Within SevenNet-l3i5 (machine-learned potential), Ga2PtCuTi2 (space group P-6m2) is found to have a bulk elastic modulus of 140 GPa.